* C14H22O4 (space group No. 2): r2SCAN+rVV10 energy above hull (E_hull) 172 meV atom⁻¹, cohesive energy (E_coh) 4.53 eV atom⁻¹, density ρ 1.26 g/cm^3
* Li4PaS5 (lithium protactinium sulfide) (space group No. 87): HSE06 hybrid DFT computed bandgap 0.00 eV
* CaNi9Zn2 intermetallic (space group No. 127): r2SCAN meta-GGA local magnetic moment on Ca -0.05 Bohr magnetons
* Cs2NaUBr6 (space group Fm-3m): r2SCAN+U average QTAIM atomic volume of Cs 43.6 Å^3, average QTAIM atomic volume of Na 9.2 Å^3, average QTAIM atomic volume of U 22.2 Å^3, average QTAIM atomic volume of Br 44.0 Å^3
* Ca2CrVO6 (calcium chromium vanadium oxide) (space group No. 14): r2SCAN+U n(Cr 3d) per atom summed over filled states 4.1, chromium 3d band centre (filled states only, valence band top at zero) -2.62 eV, n(V 3d) per atom summed over filled states 2.9, vanadium 3d band centre (filled states only, valence band top at zero) -4.68 eV, n(O 2p) per atom summed over filled states 5.1, oxygen 2p band centre (filled states only, valence band top at zero) -3.33 eV
* MgCo3Ga2 intermetallic (space group No. 123): r2SCAN meta-GGA density of states at the Fermi energy 0.37 per eV per atom
* K5I4Cl (space group No. 71): r2SCAN+rVV10 energy spacing of the two uppermost valence bands 0.01 eV
* SrNi2Cu intermetallic (space group No. 166): r2SCAN meta-GGA (remark: metallic, and in good metals electrons carry most of the heat) ratio of bulk to shear moduli (K/G) 2.26, speed of longitudinal sound waves 4.47 km s⁻¹, S-wave velocity VS 2.36 km s⁻¹, average sound speed v_avg 2.64 km s⁻¹, Debye characteristic temperature 296 K, minimum phonon thermal conductivity 0.73 W/(m·K)